When rock salt-type MgO(110) covered by Mo(110) is calculated with r2SCAN+rVV10, the separation between the metal and substrate slabs is 2.27 Å.

We ran r2SCAN+rVV10 on C2/c Ta2O5(100) on Fm-3m HfO2(110) and found that its work of interfacial separation is 2.00 J/m2, its shortest film–substrate distance is 1.99 Å and its dipole potential step across the interface is 2.04 eV.

We ran r2SCAN+rVV10 on NbSe$_2$/ML MoSe$_2$ and found that its energy per unit area to separate the interface into unrelaxed slabs is 0.309 J/m2, its sheet-to-surface distance is 3.401 Å, its contact work function is 5.806 eV and its vacuum level shift on adding the 2D layer is -0.337 eV.

When the Ta$_3$N$_5$(110) [Cmcm]/BiTaO$_4$(010) [Pnna] interface is calculated with r2SCAN+rVV10 with HSE06 band edges, the E$_v$(film) - E$_v$(substrate) is 1.36 eV and the E$_c$(film) - E$_c$(substrate) is -0.62 eV.

When α-FeSi$_2$ deposited on c-BN(001) is calculated with r2SCAN meta-GGA, the interfacial energy per unit area (γ$_{int}$) is 2.26 J/m2.

When the MoS$_2$(0001) [P6$_3$/mmc]/Ba$_2$ZrS$_4$(110) [I4/mmm] interface is calculated with r2SCAN+rVV10 with HSE06 band edges, the E$_v$(film) - E$_v$(substrate) is 0.49 eV and the E$_c$(film) - E$_c$(substrate) is 0.57 eV.

When the RbI(110) [Fm-3m]/Bi$_4$Si$_3$O$_{12}$(110) [I-43d] interface is calculated with r2SCAN+rVV10 with HSE06 band edges, the E$_v$(film) - E$_v$(substrate) is 0.55 eV.

When a film of CdSe(110) [F-43m] on TiS$_3$(001) [P2$_1$/m] is calculated with r2SCAN+rVV10, the work of interfacial separation is 0.24 J/m2, the shortest film–substrate distance is 3.50 Å and the dipole potential step across the interface is 0.07 eV.

When P-6m2 TaN(10-10) on F-43m CdS(100) is calculated with r2SCAN+rVV10 (remark: this method failed a lab check: work of separation), the work of interfacial separation is 0.61 J/m2.

We ran r2SCAN+rVV10 on β-NaFeO2-type MgSiN$_2$(100) covered by Sn(100) and found that its separation between the metal and substrate slabs is 2.33 Å.

We ran r2SCAN+rVV10 on a film of Pr(0001) [P6$_3$/mmc] on MoSi$_2$(001) [I4/mmm] and found that its work of interfacial separation is 3.45 J/m2, its shortest film–substrate distance is 2.90 Å and its contact potential is -1.22 eV.

When the crystalline HfYC$_2$/ZrO$_2$ interface is calculated with r2SCAN meta-GGA (remark: a learned potential made the glass), the vacuum work function of the electrode cleaved from the insulator is 4.210 eV and the work per unit area to separate the interface without relaxation is 4.421 J/m2.

When a film of Pd$_2$B(010) [Pnnm] on YF$_3$(111) [Pnma] is calculated with r2SCAN+rVV10 (remark: this method failed a lab check: work of separation), the work of interfacial separation is 0.67 J/m2.

We ran r2SCAN+rVV10 with HSE06 band edges on the CdCN$_2$(01-12) [R-3m]/B$_6$O(01-12) [R-3m] interface and found that its E$_v$(film) - E$_v$(substrate) is -1.68 eV and its E$_c$(film) - E$_c$(substrate) is -0.89 eV.

When YC2 on Si(111) is calculated with r2SCAN with HSE06 band edges (remark: this method failed its lab check), the n-type barrier height is 0.65 eV and the p-type barrier height is 0.47 eV.

When the V$_3$Sr/SiO$_2$ interface is calculated with r2SCAN with HSE06 band edges (remark: a learned potential made the glass; doubtful), the p-type barrier height is 6.352 eV.